{"compound": "Σ3 (112)[1-10] symmetric tilt CSL boundary in CsCl-type IrAl with Ir substituted by W", "system": "substituted for the most compressed Ir atom, one solute atom per 0.88 nm² of grain boundary", "method": "r²SCAN", "remark": "not checked against measurements", "E_seg relative to a substitutional site in bulk IrAl (negative if bound) [eV]": 0.40}
{"compound": "Ga-site-doped InGaZnO4 (R3m, W/(W + Ga) = 4 at.%, N_W = 4.9×10²⁰ cm⁻³)", "system": "layered crystal, Ga and Zn never sharing a layer, neutral dopant supercell, cell not relaxed after doping (undoped r2SCAN lattice), 3m site, no spin-orbit", "method": "r²SCAN", "remark": "the same calculation in HSE06 missed its lab check; another form is close in energy, and other methods may prefer it", "Fermi level with the valence band maximum set to zero [eV]": 2.545, "blue shift of the absorption edge [eV]": 0.801, "electron optical effective mass [m_e]": 0.359, "bare plasma energy [eV]": 1.37}